Simulation summary

| Crystal | Symmetry | System | Method | Remark | Result | measured |
|---|---|---|---|---|---|---|
| tetragonal Ca₄Mg (100) surface | I4/m | 9.6 Å film | DFT-r2SCAN | - | mean nearest-neighbour distance 3.606 Å; slab thickness between the outermost nuclei 9.172 Å; shortest interatomic distance 3.499 Å | - |
| Ti2Ru3Ir3Al4 | Imm2 | Rh substituting for Ir (next to 6 Al, 4 Ir, 2 Ru and 2 Ti), 1 in 6 | optB88-vdW | doubtful: it includes the strain energy of another functional's geometry | substitution energy E_sub -0.16 eV | - |
| cubic HfIr₂Zn (110) surface | Fm-3m | 6.6 Å film | DFT-HSE06 | - | calculated electronic band gap 0.00 eV | - |
| Li7TaO6 | R3 | Pt substituting for Li (site 1 of 3), 1 in 28 | DFT-r2SCAN | - | lattice parameter a 5.551 Å; cell length c 14.54 Å; average nearest-neighbor distance at the 3-coordinate dopant site 2.161 Å; relative change in mean atomic volume 2.673 % | - |
| Cu3VSSe3 | R3m | - | TASK | - | hole eff. mass (directional harmonic avg.) 0.687 m_0 | - |
| tetragonal Cr₃B₂ | P4/mbm | neutral v_B, 30-atom cell, B-rich | PET-MAD-S 1.6 (machine-learned potential) | - | defect formation energy 1.77 eV | - |
| triclinic ordered Zn₀.₈Hg₀.₂Se₀.₂Te₀.₈ | P1 | - | PET-OMat-S+D3(BJ) (machine-learned potential) | - | volume 28.3 A^3/atom | - |
| rhombohedral Sr₂NiGe | R3m | neutral v_Sr (site 1 of 2), 28-atom cell | DFT-HSE06 | - | electronic density of states near the Fermi level (within about 0.4 eV) 0.634 states/eV per atom | - |
| tetragonal GeS₂ | I-42d | neutral Xeᵢ, 30-atom cell | DD-RSH-CAM | - | calculated largest Eg near the Fermi energy 3.673 eV; calculated highest occupied to lowest unoccupied eigenvalue gap 3.673 eV | undoped GeS2 (amorphous): optical gap = 3.15 eV |
| rhombohedral YLuSc₂O₆ | R3 | neutral v_Sc (site 2 of 2), 40-atom cell | DD-PBE0 | - | calculated largest Eg near the Fermi energy 3.892 eV; calculated highest occupied to lowest unoccupied eigenvalue gap 2.593 eV; total magnetization of the cell 3 Bohr magnetons; largest local magnetic moment (spin contribution) 0.698 Bohr magnetons | - |
| cubic perovskite BaNbO₃ | Pm-3m | Rb_Ba, 1 in 8 | PBEsol+DMFT | - | largest persistent d-electron local moment in the paramagnet 0.134 Bohr magnetons; largest instantaneous d-shell magnetic moment 1.468 Bohr magnetons | - |
| orthorhombic ScInMnSe₃ | Cmcm | - | PET-OMat-S (machine-learned potential) | not the ground state | formation energy from the elements -0.93 eV/atom | - |
| cubic Co | Fm-3m | Sb_Co, 1 in 27 | PBEsol+SOC | - | electronic density of states near the Fermi level (within about 0.4 eV) 1.162 states/eV per atom; total magnetization of the cell 40.79 Bohr magnetons; largest local magnetic moment (spin contribution) 1.676 Bohr magnetons; max. abs. orbital moment on a single atom 0.078 Bohr magnetons | - |
| trigonal LiCeCu₂P₂ (11-20) surface | P-3m1 | 4.0 Å film | DFT-HSE06 | doubtful: it includes the strain energy of another functional's geometry | surface energy σ 0.99 J/m2 | - |
| monoclinic Li₃Ba₂TaN₄ (001) surface | C2/c | 4.8 Å film | DFT-HSE06 | - | electron affinity χ 0.92 eV | - |
| alpha-V₂O₅ | Pmmn | Na_V, 1 in 8 | DFT-PBEsol | - | substitution energy E_sub 6.72 eV | - |
| monoclinic ordered Ta₀.₅Nb₁.₅O₅ | Pm | - | DFT-HSE06 | - | calculated electronic band gap 4.01 eV | - |
| SrZn | - | film with its surfaces parallel to the (001) planes, about 12 Å thick | DFT-PBEsol | - | lattice parameter a 4.520 Å; unit-cell edge length b 8.612 Å; mean nearest-neighbour distance 2.873 Å; thickness between the outermost atoms 10.77 Å | - |
| Cd2Hg3Zn2Te7 | Cm | neutral Te vacancy (site 2 of 7), 42-atom cell | AM05 | - | calculated highest occupied to lowest unoccupied eigenvalue gap 0.000 eV | - |
| L12 TiPd₃ (311) surface | - | 3.5 Å film | DFT-r2SCAN | - | work function φ 4.36 eV | - |
| monoclinic ScAg₃P₂O₈ | C2/m | - | SevenNet-l3i5 (machine-learned potential) | - | highest Γ-point phonon frequency of the simulation cell 1058 1/cm | - |
| Ni5Si3 | P63/mcm | neutral Si vacancy, 32-atom cell, Ni-rich | r²SCAN+rVV10 | - | defect formation energy 0.57 eV | - |
| monoclinic Zr₅NbC₅ | C2/m | Hf_Zr (site 1 of 3), 1 in 15 | r²SCAN+D3(BJ)-ATM | - | electronic density of states near the Fermi level (within about 0.4 eV) 0.312 states/eV per atom | - |
| monoclinic MgCu₅ | C2/m | - | r²SCAN+D3(BJ)-ATM | doubtful: it includes the strain energy of another functional's geometry | formation energy from the elements -0.02 eV/atom | - |
| Ba2CdPoO6 | Fm-3m | Cl substituting for O, 1 in 24 | DFT-r2SCAN | doubtful | substitution energy E_sub 1.42 eV | - |
| tetragonal LaIr₂GeSi (100) surface | I4mm | 12.4 Å film | PET-OMAD-S (machine-learned potential) | - | surface energy σ 1.71 J/m2 | - |
| Sr2AlGeAs | P21/m | - | PET-OMat-S (machine-learned potential) | without LO-TO splitting | highest Γ-point phonon frequency 379 1/cm | - |
| tetragonal CoTi₂Ge₂ | P4/mbm | - | DFT-PBEsol | - | volume 14.3 A^3/atom | - |
| hexagonal Mg₂Ga | P6₃/mmc | - | optB86b-vdW | - | formation energy from the elements -0.07 eV/atom | Mg2Ga (P-62c): formation enthalpy = -27.2 kJ/mol, or -0.0941 eV/atom (derived from measured fusion and liquid mixing enthalpies, fusion and mixing calorimetry) |
| monoclinic ordered Sr₂Mg₀.₅Zn₀.₅Sb₀.₅As₁.₅ | Cm | - | DFT-HSE06 | - | E_mix (ref. Sr₄MgZnSb₄ and Sr₄MgZnAs₄, both Cm) 7.929 meV/atom | - |
| Sc2GeTe | P63/mmc | P substituting for Ge, 1 in 8 | DFT-PBEsol | - | substitution energy E_sub -1.66 eV | - |
| FeSi2 | Cmce | - | DFT-HSE06 | - | calculated largest Eg near the Fermi energy 1.438 eV; calculated highest occupied to lowest unoccupied eigenvalue gap 1.438 eV | band gap = 0.87 eV (direct, optical absorption) |